Computed values

| formula | symmetry | system | method | remark | result |
|---|---|---|---|---|---|
| MoWTaP3 | Amm2 | neutral tungsten-on-tantalum antisite defect, periodic cell with 30 atoms | vdW-DF-cx | - | DOS near EF (about ±0.4 eV) 0.408 states/eV per atom |
| SiGe | P-3m1 | neutral Cu interstitial, 36-atom cell, Si-rich | PBE | doubtful | defect formation energy 1.34 eV |
| V2TaTiO8 | P2/m | - | PBEsol | - | calculated energy gap 0.00 eV |
| TiSn2Se6 | P-3m1 | neutral Li interstitial, 36-atom cell, from the pure elements | vdW-DF-cx | doubtful: it includes the strain energy of another functional's geometry | defect formation energy -1.66 eV |